Calculated properties

At the HSE06 level, substitutional Mn in diamond cubic Si (space group Fd-3m) (charge -1, spin 2, about Cs symmetry, nucleus: Si with 4 Si at 2.32 to 2.36 Å, 3.92 Å from the atom with the most spin, mean of 2 alike) (remark: may be spin-contaminated) shows a net spin on the atom (in its Voronoi cell) of 0.015 electrons, a net s spin on the atom (in its PAW sphere) of 0.002 electrons, a net p spin on the atom (in its PAW sphere) of 0.004 electrons and a net d spin on the atom (in its PAW sphere) of 0.001 electrons.